DFT results

Within DFT (LDA), BaCaZr2O6 (space group P4/mmm) is found to have an electron effective mass m* of 0.48 m0.
Within mBJ, orthorhombic YScIn2N4 (space group #25) is found to have an electron effective mass m* of 0.28 m0.
cubic Sn3SiC4 (space group #215) (+1% biaxial strain in (001), no Poisson relaxation) was studied in DFT-PBE (remark: doubtful: the k-points may have missed a band edge, or a crossing of bands), where its electron effective mass m* equals 0.44 m0.
Within DFT-PBEsol, CsScSeTe (space group Pmm2) (remark: doubtful) is found to have an electron effective mass m* of 1.58 m0.